First-principles data

compound & case & functional & remark & (-1/-2) charge transition level above the VBM of 4H-SiC [eV] & EC − E(-1/-2) for 4H-SiC [eV] & Et − Ev (-1/-2), a-SiO2 [eV] & EC − Et (-1/-2, a-SiO2) [eV] \\
\hline
interstitial C near the interface of nitrided SiO2 on 4H-SiC(11-20) & 0.9 Å into the 4H-SiC from interface 2, bonded to 1 O at charge +2, bonded to 1 N + 3 Si at charge -2 & HSE06 hybrid DFT & one site in one model; includes a wider rearrangement of the stack; this method missed its lab check & 3.06 & 0.08 & 5.65 & 1.82 \\